Calculated properties

We ran DFT (PBEsol) on a Sn dopant on a W site (site 1 of 2) in Ta3W4N7 in P-6m2 (25% Sn) and found that its density of electronic states g(E) within roughly 0.4 eV on either side of the Fermi level is 0.299 states/eV per atom.
When Bi4As3 in R-3m is calculated with BEEF-vdW (remark: doubtful), the density of electronic states g(E) within roughly 0.4 eV on either side of the Fermi level is 0.531 states/eV per atom.
We ran DFT (r2SCAN) on TaRhCu3Ni in R3m and found that its density of electronic states g(E) within roughly 0.4 eV on either side of the Fermi level is 0.580 states/eV per atom, its GH is 96.09 GPa, its E_VRH is 252.5 GPa, its ΔE_mix vs. F-43m TaRhNi4 and F-43m TaRhCu4 is 13.89 meV/atom, its Voigt-Reuss-Hill Poisson ratio ν_VRH is 0.314 and its speed of sound (longitudinal, polycrystalline) is 5.456 km/s.
When a W dopant on a Mo site in Ta4Mo2RuCo in R-3m (1 in 8) is calculated with DFT (r2SCAN), the density of electronic states g(E) within roughly 0.4 eV on either side of the Fermi level is 0.400 states/eV per atom, the spin polarization ratio near the Fermi energy is 25.87 %, the total magnetic moment per cell is 5.067 Bohr magnetons and the largest local spin magnetic moment μ_spin is 1.543 Bohr magnetons.
We ran DFT (PBEsol) on Pb substituting for Ti in TiSi2 in P3212 (1 in 9) and found that its density of electronic states g(E) within roughly 0.4 eV on either side of the Fermi level is 0.403 states/eV per atom.
We ran BEEF-vdW on Ca2Cu3ZnGa4 in P-4m2 and found that its density of electronic states g(E) within roughly 0.4 eV on either side of the Fermi level is 0.430 states/eV per atom.
When Cr substituting for V in A15 V3Si in Pm-3n (8.33% Cr) is calculated with r2SCAN+rVV10 (remark: doubtful: the cells may differ in a second way, such as a distortion that only some of them made, so their differences needn't come from the stated change), the density of electronic states g(E) within roughly 0.4 eV on either side of the Fermi level is 1.106 states/eV per atom.
We ran DFT (PBEsol) on a neutral Cu vacancy (site 2 of 2) in MgCu6Al in P-6m2 (24-atom cell) and found that its density of electronic states g(E) within roughly 0.4 eV on either side of the Fermi level is 0.281 states/eV per atom.